According to HSE12s, V4CuAgGa2 (space group Pm) has a computed band gap of 0.0 eV.
According to HSE12s, Hf4NbC2N3 (space group Cm) has a computed band gap of 0.0 eV.
At the HSE06 level, Cr3Mo3Ge2 (space group R32) shows a computed band gap of 0.0 eV.
At the PBEsol level, ordered HfSb0.5As0.25P0.25 (space group P-3m1) shows a computed band gap of 0.0 eV.